At the DD-r²SCANH with spin-orbit coupling level, Zn2Ti3O8 (space group P4_332, cubic) shows a calculated E_g of 5.04 eV.